{"formula": "indium diiodide", "case": "(001)-cut slab, thickness ≈ 11 Å", "xc": "HSE12", "ionization potential [eV]": 6.48}
{"formula": "AcBr2I", "sg": "Cmcm", "case": "(010) surface, 12.2 Å film", "xc": "TASK", "ionization potential [eV]": 6.94}
{"formula": "In2AlAs3", "sg": "Imm2", "case": "(010) surface, 6.3 Å film", "xc": "LDA", "ionization potential [eV]": 5.21}
{"formula": "Cd₃SSeTe", "sg": "Imm2, no. 44", "case": "(100) slab, film 6.5 angstroms in thickness", "xc": "r2SCAN", "ionization potential [eV]": 5.58}
{"formula": "cadmium iodide", "sg": "P3̄m1, no. 164", "case": "free-standing 2D crystal, 1 ML", "xc": "r²SCAN+D3(BJ)", "ionization potential [eV]": 6.65}
{"formula": "TiSn₃S₇Se", "sg": "Pm, no. 6", "case": "free-standing 2D crystal, 2-layer", "xc": "TM", "remark": "doubtful", "ionization potential [eV]": 6.16}
{"formula": "Ba₃GeO", "sg": "Pnma, no. 62", "case": "(001) slab, film 11.2 angstroms in thickness", "xc": "HSE06", "ionization potential [eV]": 1.79}
{"formula": "ScSb₃Se₄Te₂", "case": "free-standing 2D crystal", "xc": "HSE06", "remark": "doubtful", "ionization potential [eV]": 5.98}
{"formula": "Na₂AgAsS₄", "sg": "I4̄, no. 82", "case": "(100) slab, film 3.5 angstroms in thickness", "xc": "r2SCAN", "ionization potential [eV]": 6.24}
{"formula": "LiBaGaP₂", "sg": "C2/m, no. 12", "case": "(001) slab, film 8.3 angstroms in thickness", "xc": "GAM", "ionization potential [eV]": 3.18}
{"formula": "copper germanium selenide", "sg": "Cmc2₁, no. 36", "case": "(100) slab, film 17.5 angstroms in thickness", "xc": "HSEsol", "ionization potential [eV]": 5.39}
{"formula": "CaPtH₄", "sg": "Immm, no. 71", "case": "(100) slab, film 7.7 angstroms in thickness", "xc": "r2SCAN", "ionization potential [eV]": 5.61}